Crystal; Symmetry; Method; Result
Cu5O2(SeO3)2Cl2; P21/c; hybrid DFT (HSE06); theoretical band gap 2.98 eV
monoclinic Ca2Ir2GaGe3 (calcium iridium gallium germanide); Cm; DFT (r2SCAN); "interband ε2 (0.5 eV) 43; interband ε2 (0.75 eV) 33; interband ε2 (1 eV) 27; interband ε2 (1.25 eV) 22; interband ε2 (1.5 eV) 19; interband ε2 (2 eV) 13"